Calculated properties

Task: estimate the binary-encounter-Bethe (BEB) theory on G0W0 levels//ωB97X-D3(BJ) result for gaseous SnMe (name: methyltin) (remark: this method missed its lab check).
Answer: maximum total electron-impact ionization cross section 8.72 Å²

Task: estimate the HSE06 on r²SCAN geometries result for an O atom (bonded to 1 Ga and 2 Zn; 3.60 Å from the defect) at an O vacancy holding one H (charge -1; as H on metal; the missing O was bonded to 3 Ga; nearest metals Ga at 1.7 Å, Ga at 2.0 Å, Ga at 2.2 Å, Ga at 3.0 Å and Zn at 3.3 Å) in amorphous InGaZnO4 cooled from the melt at 3 K/ps (remark: such values missed their lab check; a learned potential made the glass; metals trap two of the electrons, and in HSE06 such forms are almost never as stable as charge +1).
Answer: ¹⁷O quadrupole coupling C_Q (eQV_zz/h) 2.74 MHz